Computed values

Crystal, Space group, Theory, Voigt–Reuss–Hill shear modulus [GPa], Hill Young's modulus EH [GPa], Highest phonon frequency at q = 0 for the cell used in the calculation [cm⁻¹], La2Ni2Sn–Lu2Ni2Sn mixing energy (P4/mbm endmembers as reference) [meV/atom], Polycrystalline Poisson's ratio ν (Hill average), "Speed of sound (longitudinal, polycrystalline) [km/s]"
orthorhombic LaLu3Ni4Sn2, "Amm2, #38", PET-OMat-S (machine-learned potential), 37.44, 97.95, 198.7, 17.48, 0.308, 3.748